Calculated properties

## the gas-phase abstraction Rh(Me-amd)(CO)2 + O → Rh(CH3NC(CH2)NCH3)(CO)2 + OH, Me-amd: N,N'-dimethylacetamidinate
ωB97X-D3(BJ) results
R_C–H (reacting bond in reactant 1): 1.10 Å
Mayer bond order in reactant 1 of the C–H bond involved in the reaction: 0.94
Hirshfeld charge q_Rh in reactant 1: 0.22 e
net atomic charge on the first reactant's reaction-site C from Hirshfeld population analysis: -0.10 e

## gas-phase abstraction Sc(Me-amd)3 + CH3 → Sc(CH3NC(CH3)NCH2)(Me-amd)2 + CH4, Me-amd: N,N'-dimethylacetamidinate
ωB97X-D3(BJ) results
R_C–H (reacting bond in reactant 1): 1.11 Å
Mayer bond order in reactant 1 of the C–H bond involved in the reaction: 0.95
Hirshfeld charge q_Sc in reactant 1: 0.50 e
net atomic charge on the first reactant's reaction-site C from Hirshfeld population analysis: -0.06 e

## the transition state of the gas-phase abstraction Rh(acac)(cod) + CH3 → Rh(CH3C(O)CHC(CH2)O)(cod) + CH4, doublet path; acac: acetylacetonate, cod: 1,5-cyclooctadiene
ωB97X-D3(BJ) results
C···H separation in the bond undergoing cleavage: 1.29 Å
bond order (Mayer) of the C–H bond undergoing cleavage: 0.57
length of the developing carbon–hydrogen bond: 1.40 Å
Mayer bond order (MBO) of the C–H bond being formed: 0.49

## reactant complex of the gas-phase abstraction Ru(MeCp)2 + O → Ru(cyclo[C(CH2)CHCHCHCH])(MeCp) + OH, triplet
ωB97X-D3(BJ) results
C–H separation for the bond that undergoes scission in the reaction: 1.10 Å
carbon-hydrogen bond order from Mayer analysis for the bond that the reaction breaks: 0.95
O–H distance (bond formed in the reaction): 2.62 Å
MBO(O–H) for the bond formed during the reaction: 0.02

## the transition state of the gas-phase abstraction Nb(CH3O)5 + NH2 → Nb(CH3O)4(HCHO) + NH3, doublet path
ωB97X-D3(BJ) results
C···H separation in the bond undergoing cleavage: 1.20 Å
bond order (Mayer) of the C–H bond undergoing cleavage: 0.73
length of the developing nitrogen–hydrogen bond: 1.56 Å
Mayer bond order (MBO) of the N–H bond being formed: 0.25

## TS of the Nb(CH$_{2}$)(CH$_{3}$)$_{2}$Cl$_{2}$ + HCl abstraction channel in the gas-phase reaction of Cl atoms with Nb(CH$_{3}$)$_{3}$Cl$_{2}$, doublet path
ωB97X-D3(BJ) results
C···H separation in the bond undergoing cleavage: 1.37 Å
bond order (Mayer) of the C–H bond undergoing cleavage: 0.42
length of the developing chlorine–hydrogen bond: 1.49 Å
Mayer bond order (MBO) of the Cl–H bond being formed: 0.56

## transition state of the gas-phase abstraction Ru(EtCp)2 + F → Ru(cyclo[C(CHCH3)CHCHCHCH])(EtCp) + HF, doublet path
ωB97X-D3(BJ) results
C···H separation in the bond undergoing cleavage: 1.32 Å
bond order (Mayer) of the C–H bond undergoing cleavage: 0.54
length of the developing fluorine–hydrogen bond: 1.21 Å
Mayer bond order (MBO) of the F–H bond being formed: 0.40

## the gas-phase abstraction Si(CH3)4 + CF3 → Si(CH2)(CH3)3 + CHF3
ωB97X-D3(BJ) results
r(C–H) for the bond formed in the second product: 1.10 Å
C-H Mayer BO (bond formed, product 2): 0.99
q(C) (Hirshfeld, second product): 0.21 e